Calculated properties

compound	space group	system	functional	remark	magnetic moment [μB per atom]	lab value
Hf6MnP2	P-62m	-	MS-B86bl	-	0.16	-
Al2MnTi	No. 123	(110)-oriented surface, 5.9 Å thick	SOGGA	-	0.63	-
K2VBr6	Fm-3m	-	r2SCAN+D3(BJ)-ATM	-	0.11	-
CrCuBaTe3	No. 11	(010)-oriented surface, 10.5 Å thick	GGA-PBEsol	-	0.50	-
PtPd7Co	No. 44	-	r2SCAN meta-GGA	-	0.54	-
TbB2	P6/mmm	-	OFR2	-	2.05	-
GaCrSe3	No. 11	sheet, 2 ML	r2SCAN meta-GGA	-	0.60	-
Ni3PtCo2	No. 38	-	PBEsol+SOC	-	0.96	-
Cu10NiCo3	No. 5	-	GGA-PBEsol	-	0.33	-
FeCr4Nb5	No. 123	(101)-oriented surface, 6.0 Å thick	r2SCAN meta-GGA	-	0.89	-
Fe3Pt2Pd	P2/m	(001) surface, 6.5 Å film	PBEsol+SOC	-	1.69	-
FeTeO3F	No. 14	(001)-oriented surface, 18.5 Å thick	HSE06 hybrid DFT	not the ground state	0.83	-
NbVO4	No. 51	-	HISS	-	0.33	-
Fe5Si3	Cmmm	-	GGA-PBEsol	-	0.49	Fe5Si3 (D8_8 (Mn5Si3 type), P63/mcm): saturation moment per atom 0.606 μB (0 K)
FeRuSrGe2	No. 119	(100)-oriented surface, 4.1 Å thick	HSE06 hybrid DFT	-	0.63	-
β-Co	-	(111)-oriented surface, 14.0 Å thick	TM	-	1.72	-
Cu2V2O7	Fdd2	-	r2SCAN+D3(BJ)	not the ground state	0.18	-
GaMnZr2Hf3Sb2	No. 38	-	PBEsol+SOC	-	0.36	-
GaAl3Ni2Co2Ir4Hf4	No. 42	-	GGA-PBEsol	-	0.14	-
Gd2Si2O7	No. 14	(010)-oriented surface, 11.0 Å thick	HISS	-	1.27	-
O'3-NiNaO2	No. 12	-	DFT-LDA	-	0.25	-
Rh2Ni3	R-3m	(10-11) surface, 8.9 Å film	r2SCAN meta-GGA	-	0.83	-
FeVTa2	No. 123	(110)-oriented surface, 4.3 Å thick	MGGAC	-	0.73	-
Ca2MnBiO6	C2/m	-	AM05	-	0.29	-